{"formula": "cubic lithium cadmium antimonide Li2CdSb", "sg": "Fm-3m", "xc": "PET-MAD-S 1.6 (machine-learned potential)", "lowest optical phonon at the zone centre (negative if imaginary) [cm⁻¹]": 63.33}
{"formula": "monoclinic palladium nickel germanide PdNi3Ge4", "sg": "P21/m", "xc": "MACE-MPA-0 (machine-learned potential)", "shear modulus (Hill average) [GPa]": 48.01, "Young's modulus (Hill average) [GPa]": 127.1}